Calculated properties

Ti2RuAl3 [P63/mmc], (10-10) surface, 13.2 Å film by DFT-r2SCAN -> work function 3.9 eV
Al2AuCaPt [P4/nmm, #129], (100) facet, 4.3 Å film by HISS+SOC -> work function 3.3 eV
NiTi4Zn [P4/mmm, #123], (110) facet, 6.3 Å film by r²SCAN+rVV10 -> work function 4.1 eV
SeSnTe [Pnma, #62], (001) facet, 8.8 Å film by DFT-r2SCAN -> work function 4.8 eV
La3P2 [R-3m], (11-20) surface, 4.1 Å film by DFT-r2SCAN -> work function 2.3 eV
HfS6VZr [R3, #146], 2D slab, 2 layers by r²SCAN+rVV10 -> work function 6.3 eV
MnPtAl [P63/mmc], (11-20) surface, 4.3 Å film by DFT-PBEsol -> work function 4.8 eV
CoNb2Si2 [C2/m, #12], (010) facet, 5.5 Å film by DFT-PBEsol -> work function 4.5 eV
IrNi4Sc5 [P4/mmm, #123], (101) facet, 9.2 Å film by vdW-DF3-opt2 -> work function 3.9 eV
Ca6Mg2N [Fm-3m, #225], (111) facet, 11.8 Å film by DFT-HSE06 -> work function 3.4 eV
NbV2 [P63/mmc, #194], (10-10) facet, 4.4 Å film by r²SCAN+SOC -> work function 4.1 eV
Ag2V3 [I4/mmm, #139], (110) facet, 6.4 Å film by DFT-PBEsol -> work function 4.5 eV
Ca4CuIr [C2/c, #15], (001) facet, 5.3 Å film by DFT-PBEsol -> work function 2.6 eV
RuSb2Y [P4/nmm, #129], (100) facet, 13.0 Å film by DFT-r2SCAN -> work function 4.0 eV
CGeNbZr [P-3m1, #164], (11-20) facet, 4.9 Å film by DFT-PBEsol -> work function 3.5 eV
hafnium diboride (HfB2), (10-11) slab, about 15 Å thick by DFT-PBEsol -> work function 4.4 eV
Mg4NiCu2 [R-3m], (0001) surface, 21.0 Å film by DFT-PBEsol -> work function 3.4 eV
Ba3Sr [Cmcm], (001) surface, 10.3 Å film by HSE12s -> work function 2.4 eV
GaSc3 [P63/mmc, #194], (0001) facet, 9.8 Å film by r²SCAN+SOC -> work function 3.7 eV
Al2GaV5, (100) slab, about 9 Å thick ({110} on the underlying tetragonal axes), with In for the outermost Al by DFT-PBEsol -> work function 4.5 eV
Al2V5 [C2/m, #12], (100) facet, 9.1 Å film by OFR2 -> work function 3.9 eV
AlAu [I4/mcm, #140], (110) facet, 12.3 Å film by DFT-HSE06 -> work function 4.3 eV
ScPt5Zn4 [P4/mmm], (110) surface, 6.1 Å film by DFT-PBEsol -> work function 4.6 eV
AuNiPd2 [R-3m, #166], (11-20) facet, 8.3 Å film by DFT-HSE06 (remark: doubtful: the cells may be in different spin or electronic states, so their differences needn't come from the stated change) -> work function 4.6 eV
AuHf2Pd2, (001) slab, about 10 Å thick (on the ordered crystal's own axes) by DFT-PBEsol -> work function 4.3 eV
cobalt distannide (CoSn2) [I4/mcm, #140], (100) facet, 9.4 Å film by DFT-PBEsol -> work function 4.3 eV
AgCu3Pd2, (101) slab, about 8 Å thick ({310} on the underlying cubic axes), with Li for the outermost Cu by HISS -> work function 3.6 eV
FePt2 [I4/mmm, #139], (001) facet, 17.0 Å film by DFT-HSE06 -> work function 5.1 eV
AuCoIn2Sb2 [R-3m, #166], (11-20) facet, 4.4 Å film by DFT-r2SCAN -> work function 4.4 eV
CaCu2Si [R-3m, #166], (10-10) facet, 3.5 Å film by DFT-r2SCAN (remark: doubtful) -> work function 3.2 eV
MgRu6V5, (001) slab, about 13 Å thick ({110} on the underlying cubic axes) by HSE03 -> work function 5.0 eV
Mg5Zn [R32, #155], (10-10) facet, 9.2 Å film by DFT-HSE06 -> work function 3.7 eV